Q: What does r2SCAN+D3(BJ)-ATM give for NbSnTi2 (space group P4/mmm)?
A: The formation energy per atom is -0.33 eV per atom.

Task: estimate the DFT (PBEsol) result for ScAu2Zn (space group P4/mmm).
Answer: formation energy per atom -0.58 eV per atom

Q: What does PBEsol on HSE06 bands with spin–orbit coupling give for 2H-tin(IV) sulfide (uniaxially strained by +0.8% along [11-20])?
A: The isotropic average of the electron mobility at T = 300 K is 65.82 cm2/V·s, the electron mobility along the stress direction at 300 K is 104.2 cm2/V·s and the average electron mobility perpendicular to the stress at 300 K is 46.63 cm2/V·s.
In experiments on unstrained SnS2 (P-3m1), the electron mobility is 50 cm²/(V s) (single crystal).

Q: What does TPSS give for AlGa4Pt2Sr (space group Amm2) (remark: doubtful: it includes the strain energy of another functional's geometry)?
A: The formation energy per atom is -0.51 eV per atom.

Task: estimate the SCAN+rVV10 result for Se2Sr (space group I4/mmm).
Answer: volume per atom 29.5 Å^3/atom

Task: estimate the DFT (PBEsol) result for AlIn5P4Sb2 (space group P3m1) (uniaxially strained by +0.75% along [1-100]) (remark: without LO-TO splitting).
Answer: highest Γ-point phonon frequency 405 cm-1

Task: estimate the r2SCAN meta-GGA result for BaHKO (space group P4/nmm).
Answer: volumetric mass density 3.641 g/cm³, mean NN distance 2.395 Å, lattice parameter a 4.212 Å, c 9.944 Å and average K-site bond length (5 nearest neighbors) 2.478 Å

Q: What does DFT-LDA give for FH4K5 (space group R-3m) (under +3.6% shear between [0001] and [11-20])?
A: The calculated energy gap is 3.01 eV.

Q: What does DFT-LDA give for AlB6Hf2 (space group P6/mmm)?
A: The calculated energy gap is 0.00 eV.

Task: estimate the DFT (PBEsol) result for HfMgN4Sc2 (space group P2/m) (uniaxially strained by +3% along [100]).
Answer: lowest optical phonon frequency at Γ (imaginary shown as negative) 111.5 cm-1

Q: What does MACE-MPA-0+D3(BJ) (machine-learned potential) give for alpha-selenium(IV) oxide (under biaxial strain of -1% in the (001) plane)?
A: The strain-induced change in total energy is 0.642 meV/atom and the average in-plane stress (tensile positive) is -0.721 GPa.

Task: estimate the r2SCAN+SOC result for Au2InPd2Sb (space group P-4m2) (remark: doubtful: it includes the strain energy of another functional's geometry).
Answer: formation energy per atom -0.18 eV per atom

Task: estimate the PET-OMat-S (machine-learned potential) result for VMn2 (space group I4/mmm) (remark: without LO-TO splitting).
Answer: highest Γ-point phonon frequency 313 cm-1

Task: estimate the r2SCAN+rVV10 result for GeRuTi (space group P-62m).
Answer: volume per atom 14.8 Å^3/atom

Task: estimate the DFT-LDA result for NiSi2Zr (space group Pmma) (using the ZrTiSi2 cell parameters).
Answer: electronic DOS in a window of about ±0.4 eV centered on the Fermi energy 0.438 states/eV per atom

Q: What does HSE06 hybrid DFT give for SnC (tin monocarbide) (space group P3m1) (+2.4% equibiaxial strain in (0001), other strain components zero)?
A: The calculated energy gap is 1.27 eV.